reaction AlH(OH)2(g) + e⁻ → Al(OH)2(g) + H⁻(g) by B2GP-PLYP-D3(BJ)//ωB97X-D3(BJ) (remark: not checked against measurements) → thermochemical threshold energy at 0 K 3.07 eV
dissociative ionization of gas-phase AlF2Br by electron impact to give AlF2⁺ + Br + 2e⁻ by PBE0-D3(BJ)//ωB97X-D3(BJ) (remark: not checked against measurements) → thermochemical threshold energy at 0 K 12.97 eV
the gas-phase dissociative ionization e⁻ + H3PO4 → PO(OH)2⁺ + OH + 2 e⁻, parent molecule: phosphoric acid by r²SCAN-D4//ωB97X-D3(BJ) (remark: not checked against measurements) → thermochemical threshold energy at 0 K 13.06 eV
PH2 + Br⁺ + 2e⁻ channel in the electron ionization of gas-phase PH2Br by PBE0-D3(BJ)//ωB97X-D3(BJ) (remark: not checked against measurements) → thermochemical threshold energy at 0 K 14.49 eV
the gas-phase dissociative ionization e⁻ + RuBr3 → RuBr2 + Br⁺ + 2 e⁻ by PBE0-D3(BJ)//ωB97X-D3(BJ) (remark: not checked against measurements) → thermochemical threshold energy at 0 K 13.79 eV
gas-phase dissociative ionization e⁻ + SeH(OtBu) → SeH + OtBu⁺ (rearranged) + 2 e⁻ by CCSD(T)//ωB97X-D3(BJ) (remark: not checked against measurements) → thermochemical threshold energy at 0 K 8.19 eV
electron-impact ion-pair formation from gas-phase SiH2(NCO) yielding SiH2⁺ and NCO⁻ by PBE0-D3(BJ)//ωB97X-D3(BJ) (remark: not checked against measurements) → thermochemical threshold energy at 0 K 9.70 eV
the gas-phase dissociative ionization e⁻ + MgCl → Mg⁺ + Cl + 2 e⁻ by CCSD(T)//ωB97X-D3(BJ) (remark: not checked against measurements) → thermochemical threshold energy at 0 K 10.82 eV
gas-phase dissociative ionization e⁻ + isoprene → CH2CHCCH2 + CH3⁺ + 2 e⁻, parent molecule: 2-methyl-1,3-butadiene by B2GP-PLYP-D3(BJ)//ωB97X-D3(BJ) (remark: this method's mean absolute error is over its lab check's limit) → thermochemical threshold energy at 0 K 13.59 eV
electron-impact fragmentation of NbF5(OH2) gas into the anion NbF5⁻ and the cation H2O⁺ by B2GP-PLYP-D3(BJ)//ωB97X-D3(BJ) (remark: not checked against measurements) → thermochemical threshold energy at 0 K 11.43 eV
gas-phase DEA reaction CBr2 + e⁻ → CBr⁻ + Br by CCSD(T)//ωB97X-D3(BJ) (remark: not checked against measurements) → thermochemical threshold energy at 0 K 1.19 eV
C2H5 + I⁺ + 2e⁻ channel in the electron ionization of gas-phase C2H5I, parent molecule: iodoethane by B2GP-PLYP-D3(BJ)//ωB97X-D3(BJ) (remark: this method's mean absolute error is over its lab check's limit) → thermochemical threshold energy at 0 K 12.55 eV
the gas-phase dissociative ionization e⁻ + GeMeI → GeI⁺ + CH3 + 2 e⁻ by ωB97M-V//ωB97X-D3(BJ) (remark: not checked against measurements) → thermochemical threshold energy at 0 K 9.83 eV
gas-phase dissociative ionization e⁻ + Ti(OMe)3(SMe) → Ti(OMe)2(SMe)⁺ + OCH3 + 2 e⁻ by r²SCAN-D4//ωB97X-D3(BJ) (remark: not checked against measurements) → thermochemical threshold energy at 0 K 10.61 eV
Al(SiH3)Cl + Cl⁺ + 2e⁻ channel in the electron ionization of gas-phase Al(SiH3)Cl2 by r²SCAN-D4//ωB97X-D3(BJ) (remark: not checked against measurements) → thermochemical threshold energy at 0 K 17.94 eV
GaH2 + Br⁺ + 2e⁻ channel in the electron ionization of gas-phase GaH2Br by B2GP-PLYP-D3(BJ)//ωB97X-D3(BJ) (remark: not checked against measurements) → thermochemical threshold energy at 0 K 15.65 eV